First-principles data

Within the Bethe-Salpeter equation (on r2SCAN's bands), FrTaCl₆ (space group P6₃mc) is found to have a binding energy of the lowest singlet exciton by the Bethe-Salpeter equation of 2.390 eV, a height of the first bright exciton above the lowest singlet of 659 meV, a separation of the lowest singlet from the first that isn't dark of 607 meV, a total oscillator strength of the first bright exciton of 0.21 per nm³, a best-polarised oscillator strength of the first bright exciton of 0.6 per nm³ and a height of the lowest singlet exciton above the lowest triplet of 286.5 meV.
Within the Bethe-Salpeter equation (on r2SCAN's bands), Na3PS4 (space group I-43m) is found to have a binding energy of the lowest singlet exciton by the Bethe-Salpeter equation of 0.538 eV and a height of the lowest singlet exciton above the lowest triplet of 250.3 meV.
Within the Bethe-Salpeter equation (on r2SCAN's bands), MgBeI₄ (space group I4₁/a) (gap: HSE06) is found to have a binding energy of the lowest singlet exciton by the Bethe-Salpeter equation of 0.436 eV.
Within the Bethe-Salpeter equation (on r2SCAN's bands), NaLi2NbO4 (space group Pmn21) is found to have a binding energy of the lowest singlet exciton by the Bethe-Salpeter equation of 2.363 eV, a height of the first bright exciton above the lowest singlet of 316 meV, a separation of the lowest singlet from the first that isn't dark of 0.000 meV, a total oscillator strength of the first bright exciton of 0.13 per nm³, a best-polarised oscillator strength of the first bright exciton of 0.4 per nm³ and a height of the lowest singlet exciton above the lowest triplet of 337.6 meV.